Calculated properties

crystal, functional, remark, "exchange-mediated step-descent rate per path, 25 °C [s⁻¹]", "exchange-mediated step-descent rate per path, 100 °C [s⁻¹]", "exchange-mediated step-descent rate per path, 250 °C [s⁻¹]", "exchange-mediated step-descent rate per path, 400 °C [s⁻¹]"
"a single Cu adatom at a close-packed step, with Sn in every second site of its edge, of Cu(100)", transition-state theory on RPBE with r2SCAN+rVV10's prefactor, "the same calculation in r2SCAN+rVV10 missed its lab check on barriers; the adatom is metastable, as it's lower once it enters or rearranges the surface; the added element's arrangement is assumed; the prefactor is assumed, and may be tenfold off", 1.8e+08, 1.3e+09, 1.3e+10, 4.5e+10